Calculated properties

strontium mononitride (Cmce, orthorhombic) / r2SCAN / magnetic moment: 0.00 Bohr magnetons per atom
Si3B2N6 (P31m, trigonal) / PBE / magnetic moment: 0.00 Bohr magnetons per atom